Simulation summary

DFT (r2SCAN) predicts that HfVO4 (hafnium vanadium oxide) [P21, No. 4] (remark: doubtful: it includes the strain energy of another functional's geometry) has a formation enthalpy of -3.1 eV per atom. rev-vdW-DF2 predicts that GeSeSnTe [Pmc21, No. 26] has a lattice parameter a of 4.139 Å, a length of lattice vector b of 4.742 Å, a unit-cell parameter c of 11.46 Å, a density of 5.875 g/cm^3, a mean NN distance of 2.727 Å and an average layer-to-layer distance of 5.729 Å. CHGNet 0.3.0 (machine-learned potential) gives the (001) epsilon-iron monosilicide surface [P213, No. 198] (6.6-Å-thick slab) a surface energy of 0.9 J/m². DFT (PBEsol) predicts that a neutral Mg vacancy defect (6-fold site) in Mg2O6SiTi [Cm, No. 8] (pure-element reservoirs, 30-atom supercell) (remark: doubtful: it includes the strain energy of another functional's geometry) has a defect formation enthalpy ΔH_f of 8.1 eV. hybrid DFT (HSE06) predicts that the (11-20) surface plane of CdMnS2 (cadmium manganese sulfide) [R3m, No. 160] (6.1-Å-thick slab) (remark: not the ground state) has a calculated E_gap of 2.1 eV. In the lab, bulk Mn0.5Cd0.5S (alloy) shows an optical gap of 2.24 eV (powder, direct-gap plot, (αhν)^2, diffuse reflectance Tauc plot). CHGNet 0.3.0 (machine-learned potential) predicts that the (11-20) surface plane of CaCd2As2 (calcium cadmium arsenide) [P-3m1, No. 164] (6.7-Å-thick slab) has a surface energy of 0.3 J/m². DFT (PBEsol) predicts that C4NNb4 [Cm, No. 8] has an average nearest-neighbor distance around N (CN = 4) of 2.170 Å and an average nearest-neighbor distance around C (CN = 4) of 2.172 Å. DFT (PBEsol) predicts that lithium fluoride (LiF) has an ε_∞ (isotropic average) of 2.088, a directionally averaged long-wavelength refractive index of 1.445 and a n_e − n_o of 0.000. Experiment gives it an electronic permittivity of 1.91 and a refractive index of 1.38 (visible).